Simulation summary

TiSi (Pnma), V on Ti's site | PBEsol on r²SCAN geometries (remark: not checked against measurements) | solution energy (against bulk V and bulk Ti) 0.85 eV
NbN (P-6m2, #187), V_N–F complex, F neighbouring 6 Nb and 8 N, vacancy creation included, F from HF precursor giving off H2, N removed to its elemental phase | r²SCAN+rVV10 on rescaled r²SCAN geometries (remark: not checked against measurements) | solution energy (without zero-point energy) 4.11 eV | solution energy (with zero-point energy from r2SCAN) 4.06 eV
Ta4N3 (I4/mmm, #139), Li interstitial (Li_i), vacancy-ordered rock-salt structure | PBEsol on r²SCAN geometries (remark: not checked against measurements) | solution energy (against bulk Li) 3.70 eV
amorphous Na2Si2O5, one H2 molecule, at one cell's lowest site, centred 2.47 Å from the nearest atom of the undisturbed glass, closest contact H to O 2.36 Å | r²SCAN on r²SCAN+rVV10 geometries (remark: not checked against measurements; a learned potential made the glass; bonds of the glass change) | solution energy (from the free gas, negative if bound) -0.05 eV
NbAl3 (I4/mmm, #139), V_Al–P complex, energetically most favorable Al site, P adjacent to 8 Al and 4 Nb, including the cost of creating the vacancy, PH3 as P source with H2 as by-product, elemental Al reference | DFT-r2SCAN (remark: not checked against measurements) | solution energy (without zero-point energy) 0.77 eV | solution energy (with zero-point energy) 0.57 eV
WC (P-6m2, #187), K dopant on a W site (K_W), chemical potentials bounded by the elemental phases or spontaneous vacancy formation, competing compounds not considered | optB86b-vdW on r²SCAN geometries (remark: not checked against measurements; may not be converged with the cell's size) | solution energy (W-rich, K from bulk K) 10.66 eV | solution energy (C-rich, K from bulk K) 10.17 eV
TiN (Fm-3m), interstitial Ga | PBEsol on r²SCAN geometries (remark: not checked against measurements) | solution energy (against bulk Ga) 10.36 eV
MoC (P-6m2, #187), In dopant on a C site (In_C), chemical potentials bounded by the elemental phases or spontaneous vacancy formation, competing compounds not considered | RPBE on r²SCAN geometries (remark: not checked against measurements) | solution energy (Mo-rich, In from bulk In) 8.83 eV | solution energy (C-rich, In from bulk In) 9.20 eV